α-cristobalite SiO2(101) with 4.9 single silanols per nm², reaction O-SiHMe2* + O3 → O-SiMe2(OOOH)* (oxidant's insertion; following O-H* + SiH2Me2 → O-SiHMe2* + H2; the grafted Si is bonded to one O of the surface), 1.63 nm² cell | transition-state theory on ωB97M-V//r2SCAN+rVV10 (remark: not checked against measurements; one determinant describes ozone poorly) | base-10 logarithm of the per-site rate (s⁻¹, per free site) of barrier crossing from the gas at 1 Torr and 100 °C 0.0 | base-10 logarithm of the per-site rate (s⁻¹, per free site) of barrier crossing from the gas at 1 Torr and 200 °C 0.5 | base-10 logarithm of the per-site rate (s⁻¹, per free site) of barrier crossing from the gas at 1 Torr and 300 °C 0.8 | base-10 logarithm of the per-site rate (s⁻¹, per free site) of barrier crossing from the gas at 1 Torr and 400 °C 1.0 | log10 of the surface reaction rate constant in s⁻¹, starting from the adsorbed state, at 100 °C 6.3 | log10 of the surface reaction rate constant in s⁻¹, starting from the adsorbed state, at 200 °C 7.5